adsorbed Bi monomer at a type-B step (triangular microfacet) on Hf(0001) / GGA-PBEsol / distance to the nearest Hf atom (at the step's foot) 3.06 Å / magnitude of its Hirshfeld spin moment (at the step's foot) 0.00 μB